TiSi2 in #70, Ir(Si), lattice parameters ordered a < b < c by PBEsol (remark: not checked against measurements) -> formation energy relative to that of Ir's most stable site (extreme Ti-rich limit, where a native defect costs no energy) 0.00 eV, formation energy relative to that of Ir's most stable site (extreme Si-rich limit, where a native defect costs no energy) 4.70 eV, formation energy relative to that of Ir's most stable site (chemical potentials midway between their two extremes) 2.06 eV